First-principles data

polar orthorhombic (Pca21) ZrO₂ with Ni on 6.25% of the cation sites and compensating vacancies on 3.12% of the O sites, zero stress, single Zr₃₀Ni₂O₆₂ SQS, single domain, axis 1 ∥ long axis, axis 3 ∥ P (fluorite reference) by DFT (r2SCAN) (remark: not checked against measurements) → stiffness tensor element c44 69 GPa, stiffness tensor element c55 63 GPa, stiffness tensor element c66 86 GPa
HfO₂ (Pca2₁) doped with Si at 3.12% of the cation sublattice, zero stress, single Hf₃₁SiO₆₄ SQS, single domain, axis 1 ∥ long axis, axis 3 ∥ P (fluorite reference) by r2SCAN+rVV10 (remark: not checked against measurements) → stiffness tensor element c44 87 GPa, stiffness tensor element c55 83 GPa, stiffness tensor element c66 120 GPa
polar orthorhombic (Pca21) Hf₀.₅Zr₀.₅O₂ with La on 6.25% of the cation sites and compensating vacancies on 1.56% of the O sites, (111) film with ε_xx = ε_yy = 0% in the film plane, one quasirandom Hf₁₅Zr₁₅La₂O₆₃ supercell, monodomain, index 1 for the long axis, index 3 for the polarization direction relative to fluorite by DFT (LDA) (remark: not checked against measurements) → stiffness tensor element c44 86 GPa, stiffness tensor element c55 84 GPa, stiffness tensor element c66 117 GPa
o-HfO₂ (Pca2₁, polar), (101) film, equibiaxial strain +3%, single domain, long axis labelled 1, polarization axis labelled 3 with its sense taken from the fluorite parent by DFT (LDA) (remark: not checked against measurements) → stiffness tensor element c44 82 GPa, stiffness tensor element c55 66 GPa, stiffness tensor element c66 115 GPa
polar orthorhombic (Pca21) ZrO2 with Ba on 3.12% of the cation sites and Nb on 6.25% of the cation sites, stress-free, one quasi-random Zr29Nb2BaO64 cell, single domain, axis 1 the long one and 3 along the polarization as counted from fluorite by DFT (PBEsol) (remark: not checked against measurements) → stiffness tensor element c44 76 GPa, stiffness tensor element c55 78 GPa, stiffness tensor element c66 111 GPa
polar o-ZrO₂ co-doped on the cation sublattice with La (3.12%) and Nb (3.12%), zero stress, single Zr₃₀LaNbO₆₄ SQS, single domain, axis 1 ∥ long axis, axis 3 ∥ P (fluorite reference) by DFT (PBEsol) (remark: not checked against measurements) → stiffness tensor element c44 79 GPa, stiffness tensor element c55 80 GPa, stiffness tensor element c66 115 GPa
polar orthorhombic (Pca21) ZrO₂ with Bi on 12.5% of the cation sites and compensating vacancies on 3.12% of the O sites, zero stress, single Zr₂₈Bi₄O₆₂ SQS, single domain, axis 1 ∥ long axis, axis 3 ∥ P (fluorite reference) by DFT (r2SCAN) (remark: not checked against measurements) → stiffness tensor element c44 73 GPa, stiffness tensor element c55 42 GPa, stiffness tensor element c66 88 GPa
polar o-Hf₀.₅Zr₀.₅O₂ co-doped on the cation sublattice with In (6.25%) and Ta (6.25%), zero stress, single Hf₁₄Zr₁₄In₂Ta₂O₆₄ SQS, single domain, axis 1 ∥ long axis, axis 3 ∥ P (fluorite reference) by hybrid DFT (HSE06) (remark: not checked against measurements) → stiffness tensor element c44 92 GPa, stiffness tensor element c55 82 GPa, stiffness tensor element c66 123 GPa
polar orthorhombic (Pca21) Hf0.5Zr0.5O2 with Gd on 12.5% of the cation sites and compensating vacancies on 3.12% of the O sites, stress-free, one quasi-random Hf14Zr14Gd4O62 cell, single domain, axis 1 the long one and 3 along the polarization as counted from fluorite by r2SCAN+rVV10 (remark: not checked against measurements) → stiffness tensor element c44 75 GPa, stiffness tensor element c55 62 GPa, stiffness tensor element c66 99 GPa
Pca2_1 Hf₀.₅Zr₀.₅O₂:(Y,Sc) with 6.25% Y and 6.25% Sc on the cation sublattice and 3.12% charge-compensating V_O on the O sublattice, zero stress, single Hf₁₄Zr₁₄Y₂Sc₂O₆₂ SQS, single domain, axis 1 ∥ long axis, axis 3 ∥ P (fluorite reference) by r2SCAN+rVV10 (remark: not checked against measurements; the polar phase is strongly distorted) → stiffness tensor element c44 62 GPa, stiffness tensor element c55 46 GPa, stiffness tensor element c66 81 GPa
polar o-ZrO₂ co-doped on the cation sublattice with Lu (6.25%) and Ta (6.25%), zero stress, single Zr₂₈Lu₂Ta₂O₆₄ SQS, single domain, axis 1 ∥ long axis, axis 3 ∥ P (fluorite reference) by hybrid DFT (HSE06) (remark: not checked against measurements) → stiffness tensor element c44 88 GPa, stiffness tensor element c55 81 GPa, stiffness tensor element c66 120 GPa
polar orthorhombic (Pca21) Hf₀.₅Zr₀.₅O₂ with Sm on 6.25% of the cation sites and compensating vacancies on 1.56% of the O sites, zero stress, single Hf₁₅Zr₁₅Sm₂O₆₃ SQS, single domain, axis 1 ∥ long axis, axis 3 ∥ P (fluorite reference) by r2SCAN+rVV10 (remark: not checked against measurements) → stiffness tensor element c44 87 GPa, stiffness tensor element c55 82 GPa, stiffness tensor element c66 116 GPa
polar orthorhombic (Pca21) Hf0.5Zr0.5O2 with Y on 6.25% of the cation sites and Ta on 6.25% of the cation sites, (001) film at +2% biaxial strain, one quasi-random Hf14Zr14Y2Ta2O64 cell, single domain, axis 1 the long one and 3 along the polarization as counted from fluorite by DFT (LDA) (remark: not checked against measurements) → stiffness tensor element c44 85 GPa, stiffness tensor element c55 80 GPa, stiffness tensor element c66 112 GPa
polar orthorhombic (Pca21) Hf₀.₅Zr₀.₅O₂ with Yb on 18.8% of the cation sites and compensating vacancies on 4.69% of the O sites, zero stress, single Hf₁₃Zr₁₃Yb₆O₆₁ SQS, single domain, axis 1 ∥ long axis, axis 3 ∥ P (fluorite reference) by DFT (LDA) (remark: not checked against measurements; the polar phase is strongly distorted) → stiffness tensor element c44 68 GPa, stiffness tensor element c55 60 GPa, stiffness tensor element c66 88 GPa
polar o-phase of ZrO₂ (Pca2_1) with Si substituting 3.12% of the cations and 1.56% of the O sites left vacant without charge compensation, zero stress, single Zr₃₁SiO₆₃ SQS, single domain, axis 1 ∥ long axis, axis 3 ∥ P (fluorite reference) by DFT (r2SCAN) (remark: not checked against measurements) → stiffness tensor element c44 78 GPa, stiffness tensor element c55 73 GPa, stiffness tensor element c66 107 GPa
polar o-ZrO₂ co-doped on the cation sublattice with La (6.25%) and Nb (6.25%), (001) film with ε_xx = ε_yy = 0% in the film plane, one quasirandom Zr₂₈La₂Nb₂O₆₄ supercell, monodomain, index 1 for the long axis, index 3 for the polarization direction relative to fluorite by DFT (PBEsol) (remark: not checked against measurements) → stiffness tensor element c44 76 GPa, stiffness tensor element c55 74 GPa, stiffness tensor element c66 109 GPa